crystal & space group & case & functional & remark & E$_{surf}$ [J m-2] \\
\hline
Ac2Ge2O7 & P21/c & (102) surface & r²SCAN & perhaps lowered by a distortion & 0.89 \\
WMoTc2 & Fm-3m & (100) surface & r²SCAN & - & 3.03 \\
SrInSn4 & Cmmm & (021) surface & GGA-PBEsol & perhaps lowered by a distortion & 0.43 \\
fluorite-type PtGa$_2$(211) & Fm$\bar{3}$m & - & r²SCAN & - & 1.23 \\
Hf$_2$IrAl$_3$(12$\bar{3}$2) & R$\bar{3}$m & - & r²SCAN & - & 2.12 \\
NaLiTlSb(101) & P4/nmm & - & r²SCAN & - & 0.30 \\
Y$_6$SbS$_6$(02$\bar{2}$1) & R$\bar{3}$ & - & r²SCAN & - & 0.71 \\
(C$_2$H$_6$)(CH$_4$)(HCl)$_2$(PClF$_2$) & P1 & (21$\bar{1}$) facet & r2SCAN+rVV10 & perhaps lowered by a distortion & 0.08 \\
KTaSb2O6 & Pa-3 & (100) surface & r2SCAN+U & - & 0.60 \\
Ca$_3$Al$_2$Sb$_4$(100) & C2/c & - & r²SCAN & - & 0.54 \\
ZnIn2GeN4 & Pmn21 & (230) surface & r2SCAN+rVV10 & - & 1.76 \\
LiNi$_2$Be(210) & Fm$\bar{3}$m & NSP calculation & GGA-PBEsol & - & 1.95 \\